DFT results

tetragonal BaSrBiF [P4/nmm, no. 129] was studied in r²SCAN+D3(BJ), where its orientationally averaged effective hole mass (harmonic average) equals 0.675 m_0.
Within SOGGA, orthorhombic PbHgSTe [Pmm2, no. 25] is found to have an orientationally averaged effective hole mass (harmonic average) of 0.744 m_0.
orthorhombic B₂NP [Pmn2₁, no. 31] was studied in r²SCAN-L, where its orientationally averaged effective hole mass (harmonic average) equals 0.371 m_0.
Within r2SCAN meta-GGA, tetragonal Sn₂ClF₅ [I4mm, no. 107] is found to have an orientationally averaged effective hole mass (harmonic average) of 0.989 m_0.
Within r²SCAN+D3(BJ), cubic Zn₆TiO₈ [Fm-3m, no. 225] is found to have an orientationally averaged effective hole mass (harmonic average) of 0.864 m_0.
Within AK13, rhombohedral AuScS₂ [R-3m, no. 166] is found to have an orientationally averaged effective hole mass (harmonic average) of 0.527 m_0.
Ag2Al2Se3S [C2] was studied in DFT-LDA, where its orientationally averaged effective hole mass (harmonic average) equals 0.384 m_0, its modulus of rigidity (Hill average) equals 18.17 GPa, its Hill-averaged Young's modulus equals 48.93 GPa, its frequency of the highest optical mode at Γ in the computed cell equals 421.4 cm-1, its mixing energy relative to AgAlSe₂ and AgAlS₂ in the I-42d structure equals 2.543 meV per atom and its Poisson's ratio (Voigt–Reuss–Hill average) equals 0.346.
Within GGA-PBEsol, ZnHfN2 [R-3m] is found to have an orientationally averaged effective hole mass (harmonic average) of 0.493 m_0.
Within r2SCAN meta-GGA, rhombohedral NaScTe₂ [R-3m, no. 166] is found to have an orientationally averaged effective hole mass (harmonic average) of 0.306 m_0.
Within GGA-PBEsol, monoclinic YScInGaN₄ [Pm, no. 6] is found to have an orientationally averaged effective hole mass (harmonic average) of 1.200 m_0, a modulus of rigidity (Hill average) of 38.36 GPa, a Hill-averaged Young's modulus of 105.2 GPa, a frequency of the highest optical mode at Γ in the computed cell of 625.7 cm-1, a mixing energy relative to Sc₂InGaN₄ and Y₂InGaN₄ in the Amm2 structure of 12.69 meV per atom and a Poisson's ratio (Voigt–Reuss–Hill average) of 0.371.
Within r2SCAN meta-GGA, orthorhombic MgCdO₂ [Pmmn, no. 59] is found to have an orientationally averaged effective hole mass (harmonic average) of 1.286 m_0.
Within GGA-PBEsol, SnZnS2 [C2] is found to have an orientationally averaged effective hole mass (harmonic average) of 0.479 m_0, a modulus of rigidity (Hill average) of 21.21 GPa, a Hill-averaged Young's modulus of 55.74 GPa, a Poisson's ratio (Voigt–Reuss–Hill average) of 0.314 and a longitudinal wave velocity of the polycrystalline aggregate of 4.094 km s⁻¹.
rhombohedral FrBiBr₆ [R-3, no. 148] was studied in r²SCAN+SOC (remark: doubtful), where its orientationally averaged effective hole mass (harmonic average) equals 0.930 m_0.
Within optB88-vdW, rhombohedral HfTeH₂ [R-3m, no. 166] (remark: doubtful: the gap is so narrow that the bands may be inverted) is found to have an orientationally averaged effective hole mass (harmonic average) of 0.295 m_0.
Within BEEF-vdW, tetragonal LaNaOTe [P4/nmm, no. 129] (remark: doubtful) is found to have an orientationally averaged effective hole mass (harmonic average) of 0.694 m_0.
monoclinic In₅GaSe₆ [Cm, no. 8] was studied in DFT-LDA, where its orientationally averaged effective hole mass (harmonic average) equals 0.437 m_0 and its mixing energy relative to GaSe and InSe in the C2/m structure equals 5.013 meV per atom.